Simulation summary

We ran r2SCAN on RuSi (Pm-3m) (in compression along [111], other stresses relaxed) and found that its σ<sub>true</sub> (compression positive) at compressive strain ε = 0.8% is 1.66 GPa, its σ<sub>true</sub> (compression positive) at compressive strain ε = 2% is 4.65 GPa, its σ<sub>true</sub> (compression positive) at compressive strain ε = 4% is 11.9 GPa, its σ<sub>true</sub> (compression positive) at compressive strain ε = 6% is 22.3 GPa, its σ<sub>true</sub> (compression positive) at compressive strain ε = 8% is 36.3 GPa and its σ<sub>true</sub> (compression positive) at compressive strain ε = 10% is 54.0 GPa.
When InAs (F-43m) (in compression along [100], other stresses relaxed) is calculated with RPBE, the σ<sub>true</sub> (compression positive) at compressive strain ε = 12% is 3.92 GPa, the σ<sub>true</sub> (compression positive) at compressive strain ε = 14% is 4.29 GPa, the σ<sub>true</sub> (compression positive) at compressive strain ε = 16% is 4.60 GPa, the σ<sub>true</sub> (compression positive) at compressive strain ε = 18% is 4.83 GPa, the σ<sub>true</sub> (compression positive) at compressive strain ε = 20% is 5.03 GPa and the σ<sub>true</sub> (compression positive) at compressive strain ε = 22% is 5.13 GPa.